Computed values

isolated Au(ads) at step B (triangular microfacet) of Mg(0001)
functional: GGA-PBEsol
remark: the same calculation in r2SCAN+rVV10 missed its lab check on metal adatoms; the adatom is metastable, as it's lower once it enters or rearranges the surface
Ead at the lower side of the step edge (isolated-atom reference, negative = stable): -4.491 eV

antipolar o-ZrO2 (Pbca) doped with 3.12 cat.% Sc and with H on 1.56% of the anion sites, zero pressure, one Zr31ScO63H SQS
functional: HSE06 on r2SCAN+rVV10 geometries
remark: not checked against measurements
ΔE relative to the polar Pca2_1 phase: -6.2 meV per formula unit